Simulation summary

When Al4As4BSb (Imm2, orthorhombic) is calculated with GW (G₀W₀@r2SCAN), the calculated minimum direct band gap is 1.277 eV.
When AsCaSY (R3m, rhombohedral) is calculated with DFT-HSE06, the calculated minimum direct band gap is 1.816 eV.
When BiBr6LiNa2 (R3, rhombohedral) is calculated with DD-PBE0, the calculated minimum direct band gap is 5.388 eV.
When AlPO2S2 (P1) is calculated with WC, the calculated minimum direct band gap is 3.395 eV.